RuY3B7 [#63]; r2SCAN meta-GGA; free-carrier plasma energy without interband screening 1.55 eV; first (lowest) plasmon energy 18.76 eV; solar absorptivity of the opaque material 55 %; VLT (10 nm film) 31 %; spectral width of the indefinite-permittivity range 0.00 eV; average imaginary part of the interband relative permittivity (800–2500 nm) 19
Zn8RuSc3 [#156]; r2SCAN meta-GGA; free-carrier plasma energy without interband screening 2.30 eV; smallest principal Drude plasma energy ħω_p 1.87 eV; first (lowest) plasmon energy 13.88 eV; solar absorptivity of the opaque material 43 %; VLT (10 nm film) 25 %; spectral width of the indefinite-permittivity range 0.00 eV
Sr2Mg3Cu2 [C2/m]; r2SCAN meta-GGA; free-carrier plasma energy without interband screening 4.50 eV; smallest principal Drude plasma energy ħω_p 3.83 eV; first (lowest) plasmon energy 9.99 eV; localized surface plasmon resonance quality factor −ε_1/ε_2 at 633 nm 1.1; solar absorptivity of the opaque material 27 %; VLT (10 nm film) 38 %
Nb5ScC6 [#12]; r2SCAN meta-GGA; free-carrier plasma energy without interband screening 5.25 eV; smallest principal Drude plasma energy ħω_p 4.85 eV; first (lowest) plasmon energy 18.09 eV; solar absorptivity of the opaque material 45 %; VLT (10 nm film) 46 %; spectral width of the indefinite-permittivity range 0.00 eV
Al4Pd3Sr2Si [#115]; r2SCAN meta-GGA; free-carrier plasma energy without interband screening 4.51 eV; smallest principal Drude plasma energy ħω_p 2.02 eV; first (lowest) plasmon energy 12.91 eV; localized surface plasmon resonance quality factor −ε_1/ε_2 at 633 nm 0.58; solar absorptivity of the opaque material 33 %; VLT (10 nm film) 29 %
MnTi6Se2 [#189]; r2SCAN meta-GGA; free-carrier plasma energy without interband screening 2.55 eV; smallest principal Drude plasma energy ħω_p 1.84 eV; first (lowest) plasmon energy 10.98 eV; localized surface plasmon resonance quality factor −ε_1/ε_2 at 633 nm 0.13; solar absorptivity of the opaque material 41 %; VLT (10 nm film) 22 %
AlMg14La [#187]; r2SCAN meta-GGA; free-carrier plasma energy without interband screening 3.75 eV; smallest principal Drude plasma energy ħω_p 2.87 eV; first (lowest) plasmon energy 11.08 eV; localized surface plasmon resonance quality factor −ε_1/ε_2 at 633 nm 1.4; solar absorptivity of the opaque material 18 %; VLT (10 nm film) 20 %
Sn2Ni3 [#166]; r2SCAN meta-GGA; free-carrier plasma energy without interband screening 2.69 eV; smallest principal Drude plasma energy ħω_p 2.62 eV; first (lowest) plasmon energy 15.48 eV; localized surface plasmon resonance quality factor −ε_1/ε_2 at 633 nm 0.55; solar absorptivity of the opaque material 40 %; VLT (10 nm film) 35 %
SnPdBaSb [#63]; r2SCAN+rVV10; free-carrier plasma energy without interband screening 3.75 eV; smallest principal Drude plasma energy ħω_p 2.42 eV; first (lowest) plasmon energy 11.42 eV; localized surface plasmon resonance quality factor −ε_1/ε_2 at 633 nm 0.18; solar absorptivity of the opaque material 44 %; VLT (10 nm film) 33 %
CoNbZr [#69]; r2SCAN meta-GGA; free-carrier plasma energy without interband screening 3.24 eV; smallest principal Drude plasma energy ħω_p 2.93 eV; first (lowest) plasmon energy 10.29 eV; localized surface plasmon resonance quality factor −ε_1/ε_2 at 633 nm 0.17; solar absorptivity of the opaque material 36 %; VLT (10 nm film) 17 %
NiTaSe3 [#40]; r2SCAN+rVV10; free-carrier plasma energy without interband screening 2.08 eV; smallest principal Drude plasma energy ħω_p 1.13 eV; first (lowest) plasmon energy 8.19 eV; solar absorptivity of the opaque material 60 %; VLT (10 nm film) 40 %; spectral width of the indefinite-permittivity range 0.00 eV
Heusler InAu2Tm [#225]; r2SCAN meta-GGA; free-carrier plasma energy without interband screening 6.70 eV; first (lowest) plasmon energy 12.50 eV; localized surface plasmon resonance quality factor −ε_1/ε_2 at 633 nm 1.8; solar absorptivity of the opaque material 26 %; VLT (10 nm film) 36 %; average imaginary part of the interband relative permittivity (800–2500 nm) 39
ordered ZrAs0.2P0.8 [#71]; r2SCAN meta-GGA; free-carrier plasma energy without interband screening 5.90 eV; smallest principal Drude plasma energy ħω_p 5.30 eV; first (lowest) plasmon energy 18.77 eV; localized surface plasmon resonance quality factor −ε_1/ε_2 at 633 nm 0.04; solar absorptivity of the opaque material 41 %; VLT (10 nm film) 43 %
In3Mg4 [#71]; r2SCAN meta-GGA; free-carrier plasma energy without interband screening 8.23 eV; smallest principal Drude plasma energy ħω_p 7.58 eV; first (lowest) plasmon energy 11.68 eV; localized surface plasmon resonance quality factor −ε_1/ε_2 at 633 nm 1.3; solar absorptivity of the opaque material 16 %; VLT (10 nm film) 14 %
Bi4InBa [#216]; r2SCAN+rVV10; free-carrier plasma energy without interband screening 5.23 eV; first (lowest) plasmon energy 11.06 eV; localized surface plasmon resonance quality factor −ε_1/ε_2 at 633 nm 0.43; solar absorptivity of the opaque material 29 %; VLT (10 nm film) 23 %; average imaginary part of the interband relative permittivity (800–2500 nm) 54
ZnHf2Ge2 [#12]; r2SCAN meta-GGA; free-carrier plasma energy without interband screening 2.39 eV; smallest principal Drude plasma energy ħω_p 2.02 eV; first (lowest) plasmon energy 17.70 eV; solar absorptivity of the opaque material 45 %; VLT (10 nm film) 21 %; spectral width of the indefinite-permittivity range 0.00 eV
ScPd2ZnGa2 [P-3m1]; r2SCAN meta-GGA; free-carrier plasma energy without interband screening 5.72 eV; smallest principal Drude plasma energy ħω_p 5.33 eV; first (lowest) plasmon energy 13.64 eV; localized surface plasmon resonance quality factor −ε_1/ε_2 at 633 nm 0.89; solar absorptivity of the opaque material 34 %; VLT (10 nm film) 41 %
Ga4CuNi3Ca2 [#115]; r2SCAN meta-GGA; free-carrier plasma energy without interband screening 4.93 eV; smallest principal Drude plasma energy ħω_p 3.90 eV; first (lowest) plasmon energy 13.09 eV; localized surface plasmon resonance quality factor −ε_1/ε_2 at 633 nm 0.57; solar absorptivity of the opaque material 30 %; VLT (10 nm film) 31 %
Sn2AuAgTe4 [#10]; r2SCAN+rVV10; free-carrier plasma energy without interband screening 5.01 eV; smallest principal Drude plasma energy ħω_p 4.93 eV; first (lowest) plasmon energy 15.09 eV; solar absorptivity of the opaque material 41 %; VLT (10 nm film) 15 %; spectral width of the indefinite-permittivity range 0.00 eV
InTiRh2 [#139]; r2SCAN meta-GGA; free-carrier plasma energy without interband screening 4.30 eV; smallest principal Drude plasma energy ħω_p 1.63 eV; first (lowest) plasmon energy 12.73 eV; solar absorptivity of the opaque material 44 %; VLT (10 nm film) 19 %; spectral width of the indefinite-permittivity range 0.67 eV
AuNi3Sc4 [#166]; r2SCAN meta-GGA; free-carrier plasma energy without interband screening 5.73 eV; smallest principal Drude plasma energy ħω_p 5.66 eV; first (lowest) plasmon energy 12.80 eV; localized surface plasmon resonance quality factor −ε_1/ε_2 at 633 nm 0.10; solar absorptivity of the opaque material 40 %; VLT (10 nm film) 48 %
YbC2 [#139]; r2SCAN meta-GGA; free-carrier plasma energy without interband screening 2.89 eV; smallest principal Drude plasma energy ħω_p 2.63 eV; first (lowest) plasmon energy 15.62 eV; localized surface plasmon resonance quality factor −ε_1/ε_2 at 633 nm 0.37; solar absorptivity of the opaque material 58 %; VLT (10 nm film) 68 %
Zr3Ru2Ag [P4/mmm]; r2SCAN meta-GGA; free-carrier plasma energy without interband screening 4.00 eV; smallest principal Drude plasma energy ħω_p 2.78 eV; first (lowest) plasmon energy 12.31 eV; localized surface plasmon resonance quality factor −ε_1/ε_2 at 633 nm 0.05; solar absorptivity of the opaque material 43 %; VLT (10 nm film) 25 %
Rh3Se2 [#15]; r2SCAN meta-GGA; free-carrier plasma energy without interband screening 2.52 eV; smallest principal Drude plasma energy ħω_p 2.29 eV; first (lowest) plasmon energy 21.53 eV; solar absorptivity of the opaque material 41 %; VLT (10 nm film) 17 %; spectral width of the indefinite-permittivity range 0.00 eV